According to PBEsol, CoNiGeSi (Pmm2) (-1.2% biaxial strain in the (010) plane) has a calculated band gap of 0.00 eV.
According to PBEsol, Mo$_3$WZrHf (#160) (-3% (0001) biaxial strain) has a calculated band gap of 0.00 eV.
At the PBE level, HfSnSc$_2$O$_6$ (#148) (under 3 GPa pressure) shows a calculated band gap of 2.66 eV.
According to PBE0@PBE, ZrHfS$_4$ (#164) (under 4 GPa pressure) has a calculated band gap of 1.80 eV.